formula  space group  functional  result
Fr₄RhO₄  C2/m, No. 12  r2SCAN+rVV10  mean atomic spin moment of rhodium including its induced spin density 3 μB
La₃CuO₆  Cmc2₁, No. 36  r2SCAN  mean atomic spin moment of copper including its induced spin density 2 μB
AcCuIO₆  C2, No. 5  r2SCAN  mean atomic spin moment of copper including its induced spin density 1 μB
EuAuIn  Pnma, No. 62  r2SCAN+U  mean atomic spin moment of europium including its induced spin density 7.21 μB
CsAg₂CeF₈  I422, No. 97  r2SCAN  mean atomic spin moment of silver including its induced spin density 0.50 μB
SrFeGaP  P4/nmm, No. 129  r2SCAN  mean atomic spin moment of iron including its induced spin density 2.48 μB
CsRbCoCl₄  P2₁/m, No. 11  r2SCAN+U+rVV10  mean atomic spin moment of cobalt including its induced spin density 3 μB
Cs₂NiO₂  I4/mmm, No. 139  r2SCAN+U+rVV10  mean atomic spin moment of nickel including its induced spin density 2 μB
KNa2HgF6  R3  r2SCAN  mean atomic spin moment of mercury including its induced spin density 1 μB
PtCrGeO₆  P4₂nm, No. 102  r2SCAN  mean atomic spin moment of chromium including its induced spin density 2 μB
RbFe3(SeO4)2(OH)6  R-3m  r2SCAN+U  mean atomic spin moment of iron including its induced spin density 5 μB
FeOs₂O₈  P3̄, No. 147  r2SCAN  mean atomic spin moment of iron including its induced spin density 2 μB